When K₂PdTe₃O₁₂ (R3̄m) is calculated with r2SCAN, the electrons per atom (filled shells, K 3p) is 6.0, the band centre from the valence band top (filled shells, K 3p) is -11.81 eV, the electrons per atom (filled shells, Pd 4d) is 7.8, the band centre from the valence band top (filled shells, Pd 4d) is -3.67 eV, the electrons per atom (filled shells, Te 5s) is 0.7 and the band centre from the valence band top (filled shells, Te 5s) is -10.25 eV.

When Ti₂GaAl₂ (P4/m) is calculated with r2SCAN, the electrons per atom (filled shells, Ti 3d) is 3.0, the band centre from the Fermi level (filled shells, Ti 3d) is -1.49 eV, the electrons per atom (filled shells, Ga 4s) is 1.1, the band centre from the Fermi level (filled shells, Ga 4s) is -6.79 eV, the electrons per atom (filled shells, Ga 4p) is 2.4 and the band centre from the Fermi level (filled shells, Ga 4p) is -3.46 eV.

When Ta₃Mn₂Fe (P4/mmm) is calculated with r2SCAN, the electrons per atom (filled shells, Ta 5d) is 4.0, the band centre from the Fermi level (filled shells, Ta 5d) is -2.94 eV, the electrons per atom (filled shells, Mn 3d) is 6.0, the band centre from the Fermi level (filled shells, Mn 3d) is -2.03 eV, the electrons per atom (filled shells, Fe 3d) is 6.9 and the band centre from the Fermi level (filled shells, Fe 3d) is -2.25 eV.

When C14H22CoN4O12 (P-1) is calculated with r2SCAN+rVV10, the electrons per atom (filled shells, C 2p) is 2.3, the band centre from the valence band top (filled shells, C 2p) is -6.01 eV, the electrons per atom (filled shells, O 2p) is 4.8 and the band centre from the valence band top (filled shells, O 2p) is -4.93 eV.

When NpHS (P6̄m2) is calculated with r2SCAN, the electrons per atom (filled shells, Np 6d) is 2.0, the electrons per atom (filled shells, Np 5f) is 4.2, the band centre from the valence band top (filled shells, Np 5f) is -0.51 eV, the electrons per atom (filled shells, H 1s) is 1.0, the band centre from the valence band top (filled shells, H 1s) is -3.92 eV and the electrons per atom (filled shells, S 3p) is 4.5.

We ran r2SCAN+rVV10 on La2FeCo (R3m) and found that its electrons per atom (filled shells, La 5d) is 2.3, its band centre from the Fermi level (filled shells, La 5d) is -1.62 eV, its electrons per atom (filled shells, La 4f) is 0.2, its band centre from the Fermi level (filled shells, La 4f) is -1.40 eV, its electrons per atom (filled shells, Fe 3d) is 6.7 and its band centre from the Fermi level (filled shells, Fe 3d) is -2.38 eV.

We ran r2SCAN on BaGeOF₄ (Pbcm) and found that its electrons per atom (filled shells, Ba 5p) is 5.9, its band centre from the valence band top (filled shells, Ba 5p) is -9.94 eV, its electrons per atom (filled shells, Ge 4s) is 0.5, its band centre from the valence band top (filled shells, Ge 4s) is -7.80 eV, its electrons per atom (filled shells, Ge 4p) is 0.8 and its band centre from the valence band top (filled shells, Ge 4p) is -4.96 eV.

When TiVMo₂O₆ (R3) is calculated with r2SCAN+U, the electrons per atom (filled shells, Ti 3d) is 1.9, the band centre from the valence band top (filled shells, Ti 3d) is -5.49 eV, the electrons per atom (filled shells, V 3d) is 3.4, the band centre from the valence band top (filled shells, V 3d) is -1.31 eV, the electrons per atom (filled shells, Mo 4d) is 4.1 and the band centre from the valence band top (filled shells, Mo 4d) is -3.69 eV.

When La₄IrSe₂S (P2/m) is calculated with r2SCAN+rVV10, the electrons per atom (filled shells, La 5d) is 2.0, the band centre from the Fermi level (filled shells, La 5d) is -2.95 eV, the electrons per atom (filled shells, La 4f) is 0.2, the band centre from the Fermi level (filled shells, La 4f) is -2.52 eV, the electrons per atom (filled shells, Ir 5d) is 8.0 and the band centre from the Fermi level (filled shells, Ir 5d) is -2.58 eV.

When Nb₆IrGa (Pm3̄) is calculated with r2SCAN, the electrons per atom (filled shells, Nb 4d) is 4.2, the band centre from the Fermi level (filled shells, Nb 4d) is -2.28 eV, the electrons per atom (filled shells, Ir 5d) is 7.7, the band centre from the Fermi level (filled shells, Ir 5d) is -3.68 eV, the electrons per atom (filled shells, Ga 4s) is 1.0 and the band centre from the Fermi level (filled shells, Ga 4s) is -7.34 eV.

When NiIr₄ (I4/m) is calculated with r2SCAN, the electrons per atom (filled shells, Ni 3d) is 8.7, the band centre from the Fermi level (filled shells, Ni 3d) is -2.24 eV, the electrons per atom (filled shells, Ir 5d) is 7.9 and the band centre from the Fermi level (filled shells, Ir 5d) is -3.86 eV.

We ran r2SCAN+rVV10 on NaLiPaI6 (P-31c) and found that its electrons per atom (filled shells, Pa 6d) is 2.4, its electrons per atom (filled shells, Pa 5f) is 1.8, its band centre from the valence band top (filled shells, Pa 5f) is -0.90 eV, its electrons per atom (filled shells, I 5p) is 5.3 and its band centre from the valence band top (filled shells, I 5p) is -2.62 eV.

When Ag₄NiTeO₆ (P1̄) is calculated with r2SCAN+U, the electrons per atom (filled shells, Ag 4d) is 9.8, the band centre from the valence band top (filled shells, Ag 4d) is -2.91 eV, the electrons per atom (filled shells, Ni 3d) is 8.2, the band centre from the valence band top (filled shells, Ni 3d) is -2.95 eV, the electrons per atom (filled shells, Te 5s) is 0.7 and the band centre from the valence band top (filled shells, Te 5s) is -10.52 eV.

When Ba₄MgZn₃ (P4/mmm) is calculated with r2SCAN, the electrons per atom (filled shells, Ba 5p) is 6.0, the band centre from the Fermi level (filled shells, Ba 5p) is -14.15 eV, the electrons per atom (filled shells, Zn 3d) is 10 and the band centre from the Fermi level (filled shells, Zn 3d) is -7.17 eV.

When Fr₂NpBr₆ (Fm3̄m) is calculated with r2SCAN+U, the electrons per atom (filled shells, Np 6d) is 2.3, the electrons per atom (filled shells, Np 5f) is 3.8, the band centre from the valence band top (filled shells, Np 5f) is -0.75 eV, the electrons per atom (filled shells, Br 4p) is 5.4 and the band centre from the valence band top (filled shells, Br 4p) is -1.10 eV.

We ran r2SCAN+U+rVV10 on Rb2NiI5 (I4mm) and found that its electrons per atom (filled shells, Rb 4p) is 6.0, its band centre from the Fermi level (filled shells, Rb 4p) is -10.53 eV, its electrons per atom (filled shells, Ni 3d) is 8.5, its band centre from the Fermi level (filled shells, Ni 3d) is -3.79 eV, its electrons per atom (filled shells, I 5p) is 5.4 and its band centre from the Fermi level (filled shells, I 5p) is -1.87 eV.